Computed values

Crystal  System  Theory  Remark  Log10 of the equilibrium fractional coverage by the intact molecule, ignoring reactions (250 °C)
amorphous SiO2 with 4.1×10¹⁴ OH/cm²  tricarbonyl(trimethylenemethane)ruthenium adsorbed on a full inhibitor layer of methanesulfonic acid (bound by MeSO3H + OH* → CH3SO3* + H2O; 3.4 per nm²), 1.45 nm² surface unit cell, gas-phase pressure of 10 Pa  transition-state theory on r2SCAN+rVV10  not checked against measurements; one patch of a glass that a learned potential made; the slab has a lower form; with estimated vibrations  -8.0